Sn at the coincidence interface of Rh(111) with β-Si3N4(0001), substituting for Rh 0.8 Å from the interface plane, one solute atom per 1.56 nm², matched at 25:3 surface cells, rotated by 30°, Si3N4 strained by 2% and 2% by DFT (r2SCAN) (remark: not checked against measurements; an idealized interface, with no sites tried inside the Si3N4) -> solute segregation energy, referenced to a substitutional site in bulk Rh (negative values favour segregation) -0.23 eV
unmodified NiAl (110) surface, ordered monolayer of the thiol C11H25NS (R-SH → RS* + ½ H2, R = 11-aminoundecyl), areal density 3.46 nm⁻², 2-molecule supercell by rev-vdW-DF2 (remark: this kind of calculation missed its lab check) -> d_SAM (top uncoated-surface atom to top adsorbate atom, excl. H) 10.8 Å
germanium in Fd-3m, N on Ge's site at the Lomer edge dislocation, Burgers vector 1/2⟨110⟩, line along ⟨110⟩, glide plane (001), core structure: 5/7 ring, one defect per 16.1 Å of line by HSE06 on r2SCAN geometries (remark: not checked against measurements; an electronic state is unsure; the crystal between the cell's cores is strongly sheared) -> ground-state charge of the core-segregated defect, Fermi level 12% of the gap above the valence band edge 1 e, thermodynamically stable defect charge state in bulk, E_F at 12% of the band gap above the VBM 1 e, Fermi level above the bulk VBM at which the defect in the bulk changes between charge states +1 and 0 0.34 eV, Fermi level above the bulk VBM at which the defect in the bulk changes between charge states 0 and -1 0.36 eV
the gas-phase protolysis MoOCl3 + N2H4 → MoO(NH2NH)Cl2 + HCl by PBE0-D3(BJ)//ωB97X-D3(BJ) (remark: the same calculation in ωB97M-V missed its lab check on transition metals' reaction enthalpies) -> ΔH_r(T = 298 K) -28.9 kJ/mol